Simulation summary

SnIrLa (Pnma, no. 62) by r²SCAN -> partial DOS of La 5d states at E_F per eV and La atom 0.55, partial DOS of La 4f states at E_F per eV and La atom 0.074, partial DOS of Ir 5d states at E_F per eV and Ir atom 0.33, partial DOS of Sn 5s states at E_F per eV and Sn atom 0.040, partial DOS of Sn 5p states at E_F per eV and Sn atom 0.41
Sn6Te5S (C2/m, no. 12) by r2SCAN+rVV10 -> partial DOS of Sn 5s states at E_F per eV and Sn atom 0.00, partial DOS of Sn 5p states at E_F per eV and Sn atom 0.008, partial DOS of Te 5s states at E_F per eV and Te atom 0.002, partial DOS of Te 5p states at E_F per eV and Te atom 0.001, partial DOS of S 3p states at E_F per eV and S atom 0.001
Pt2AcSr (Amm2, no. 38) by r²SCAN -> partial DOS of Sr 4d states at E_F per eV and Sr atom 0.38, partial DOS of Ac 6d states at E_F per eV and Ac atom 0.66, partial DOS of Ac 5f states at E_F per eV and Ac atom 0.10, partial DOS of Pt 5d states at E_F per eV and Pt atom 0.11
Pd8Bi2As (C2/m) by r²SCAN -> partial DOS of Pd 4d states at E_F per eV and Pd atom 0.35, partial DOS of Bi 6s states at E_F per eV and Bi atom 0.077, partial DOS of Bi 6p states at E_F per eV and Bi atom 0.49, partial DOS of As 4s states at E_F per eV and As atom 0.13, partial DOS of As 4p states at E_F per eV and As atom 0.43
Sn4Pd3IrCa2 (P-4m2, no. 115) by r²SCAN -> partial DOS of Ca 3d states at E_F per eV and Ca atom 0.31, partial DOS of Ir 5d states at E_F per eV and Ir atom 0.70, partial DOS of Pd 4d states at E_F per eV and Pd atom 0.23, partial DOS of Sn 5s states at E_F per eV and Sn atom 0.046, partial DOS of Sn 5p states at E_F per eV and Sn atom 0.40
Zn5Pd6Mn (Cmmm, no. 65) by r²SCAN -> partial DOS of Mn 3d states at E_F per eV and Mn atom 0.17, partial DOS of Pd 4d states at E_F per eV and Pd atom 0.091, partial DOS of Zn 3d states at E_F per eV and Zn atom 0.005
La6Co2Zn (Immm) by r²SCAN -> partial DOS of La 5d states at E_F per eV and La atom 0.81, partial DOS of La 4f states at E_F per eV and La atom 0.089, partial DOS of Co 3d states at E_F per eV and Co atom 0.56, partial DOS of Zn 3d states at E_F per eV and Zn atom 0.017
LaCr4C4 (I4/m) by r²SCAN -> partial DOS of La 5d states at E_F per eV and La atom 0.35, partial DOS of La 4f states at E_F per eV and La atom 0.071, partial DOS of Cr 3d states at E_F per eV and Cr atom 0.75, partial DOS of C 2p states at E_F per eV and C atom 0.075
Hf2SbSe6 (C2/m, no. 12) by r2SCAN+rVV10 -> partial DOS of Hf 5d states at E_F per eV and Hf atom 0.18, partial DOS of Sb 5s states at E_F per eV and Sb atom 0.35, partial DOS of Sb 5p states at E_F per eV and Sb atom 0.018, partial DOS of Se 4p states at E_F per eV and Se atom 0.20
SrMg2Cu4 (I4/mcm) by r²SCAN -> partial DOS of Sr 4d states at E_F per eV and Sr atom 0.76, partial DOS of Cu 3d states at E_F per eV and Cu atom 0.077
AlPt6La2Ge (C2/m, no. 12) by r²SCAN -> partial DOS of La 5d states at E_F per eV and La atom 0.32, partial DOS of La 4f states at E_F per eV and La atom 0.046, partial DOS of Pt 5d states at E_F per eV and Pt atom 0.17, partial DOS of Al 3p states at E_F per eV and Al atom 0.25, partial DOS of Ge 4s states at E_F per eV and Ge atom 0.036, partial DOS of Ge 4p states at E_F per eV and Ge atom 0.41
In3AgPt2Y2La (Amm2, no. 38) by r²SCAN -> partial DOS of In 5p states at E_F per eV and In atom 0.49
Sc2CuAl (P4/mmm) by r²SCAN -> partial DOS of Sc 3d states at E_F per eV and Sc atom 0.89, partial DOS of Cu 3d states at E_F per eV and Cu atom 0.14, partial DOS of Al 3p states at E_F per eV and Al atom 0.26
MgZn11Al (C2/m) by r²SCAN -> partial DOS of Zn 3d states at E_F per eV and Zn atom 0.007, partial DOS of Al 3p states at E_F per eV and Al atom 0.28
SrSc3B4O12 (R32, no. 155) by r²SCAN -> partial DOS of Sr 4d states at E_F per eV and Sr atom 0.045, partial DOS of Sc 3d states at E_F per eV and Sc atom 0.064, partial DOS of B 2p states at E_F per eV and B atom 0.009, partial DOS of O 2p states at E_F per eV and O atom 0.52
Rh4Ni5Fe4 (I4/m, no. 87) by r²SCAN -> partial DOS of Fe 3d states at E_F per eV and Fe atom 0.32, partial DOS of Ni 3d states at E_F per eV and Ni atom 0.38, partial DOS of Rh 4d states at E_F per eV and Rh atom 0.59
PbCdYb2 (Fm-3m, no. 225) by r²SCAN -> partial DOS of Yb 5d states at E_F per eV and Yb atom 0.51, partial DOS of Yb 4f states at E_F per eV and Yb atom 0.23, partial DOS of Cd 4d states at E_F per eV and Cd atom 0.003, partial DOS of Pb 6s states at E_F per eV and Pb atom 0.044, partial DOS of Pb 6p states at E_F per eV and Pb atom 0.072
BiRh4La2As3 (P-4m2, no. 115) by r²SCAN -> partial DOS of As 4p states at E_F per eV and As atom 0.40
RuMn2MgC (P4/mmm, no. 123) by r²SCAN -> partial DOS of Mn 3d states at E_F per eV and Mn atom 0.30, partial DOS of Ru 4d states at E_F per eV and Ru atom 0.57, partial DOS of C 2p states at E_F per eV and C atom 0.11
ZnRuZrSc (P4mm, no. 99) by r²SCAN -> partial DOS of Sc 3d states at E_F per eV and Sc atom 0.61, partial DOS of Zr 4d states at E_F per eV and Zr atom 1.15, partial DOS of Ru 4d states at E_F per eV and Ru atom 0.27, partial DOS of Zn 3d states at E_F per eV and Zn atom 0.025
FeMgY4 (C2/m, no. 12) by r²SCAN -> partial DOS of Y 4d states at E_F per eV and Y atom 1.02, partial DOS of Fe 3d states at E_F per eV and Fe atom 0.67
In3AuCa4 (P4/mmm, no. 123) by r²SCAN -> partial DOS of Ca 3d states at E_F per eV and Ca atom 0.39, partial DOS of Au 5d states at E_F per eV and Au atom 0.057, partial DOS of In 5s states at E_F per eV and In atom 0.041, partial DOS of In 5p states at E_F per eV and In atom 0.51
V2CrSr3O9 (P-3m1, no. 164) by r2SCAN+U -> partial DOS of Sr 4d states at E_F per eV and Sr atom 0.018, partial DOS of Cr 3d states at E_F per eV and Cr atom 0.080, partial DOS of V 3d states at E_F per eV and V atom 1.03, partial DOS of O 2p states at E_F per eV and O atom 0.064
Sc2Ga3Al (Fmmm) by r²SCAN -> partial DOS of Sc 3d states at E_F per eV and Sc atom 0.66, partial DOS of Ga 4s states at E_F per eV and Ga atom 0.029, partial DOS of Ga 4p states at E_F per eV and Ga atom 0.16, partial DOS of Al 3p states at E_F per eV and Al atom 0.18
Hf2WB6 (P6/mmm) by r²SCAN -> partial DOS of Hf 5d states at E_F per eV and Hf atom 0.37, partial DOS of W 5d states at E_F per eV and W atom 0.94, partial DOS of B 2p states at E_F per eV and B atom 0.093
Ru4Hf3Mg (P4/mmm, no. 123) by r²SCAN -> partial DOS of Hf 5d states at E_F per eV and Hf atom 0.27, partial DOS of Ru 4d states at E_F per eV and Ru atom 0.38
ScPd2Ge (Cmcm) by r²SCAN -> partial DOS of Sc 3d states at E_F per eV and Sc atom 0.55, partial DOS of Pd 4d states at E_F per eV and Pd atom 0.18, partial DOS of Ge 4s states at E_F per eV and Ge atom 0.024, partial DOS of Ge 4p states at E_F per eV and Ge atom 0.41
CeEuP2 (R-3m) by r2SCAN+rVV10 -> partial DOS of Ce 5d states at E_F per eV and Ce atom 0.14, partial DOS of Ce 4f states at E_F per eV and Ce atom 2.94, partial DOS of Eu 5d states at E_F per eV and Eu atom 0.12, partial DOS of Eu 4f states at E_F per eV and Eu atom 3.56, partial DOS of P 3p states at E_F per eV and P atom 0.076
La2Ni4PtSb3 (P-4m2) by r²SCAN -> partial DOS of La 5d states at E_F per eV and La atom 0.62, partial DOS of La 4f states at E_F per eV and La atom 0.10, partial DOS of Ni 3d states at E_F per eV and Ni atom 0.78, partial DOS of Pt 5d states at E_F per eV and Pt atom 0.60, partial DOS of Sb 5s states at E_F per eV and Sb atom 0.026, partial DOS of Sb 5p states at E_F per eV and Sb atom 0.39
InPd2La2 (Cmmm, no. 65) by r²SCAN -> partial DOS of La 5d states at E_F per eV and La atom 0.83, partial DOS of La 4f states at E_F per eV and La atom 0.076, partial DOS of Pd 4d states at E_F per eV and Pd atom 0.11, partial DOS of In 5s states at E_F per eV and In atom 0.021, partial DOS of In 5p states at E_F per eV and In atom 0.58
Al2CuSr2 (Immm, no. 71) by r²SCAN -> partial DOS of Sr 4d states at E_F per eV and Sr atom 0.76, partial DOS of Cu 3d states at E_F per eV and Cu atom 0.074, partial DOS of Al 3p states at E_F per eV and Al atom 0.50
CoFeMn2P2 (Pmc2_1, no. 26) by r²SCAN -> partial DOS of Mn 3d states at E_F per eV and Mn atom 0.48, partial DOS of Fe 3d states at E_F per eV and Fe atom 0.63, partial DOS of Co 3d states at E_F per eV and Co atom 0.51, partial DOS of P 3p states at E_F per eV and P atom 0.16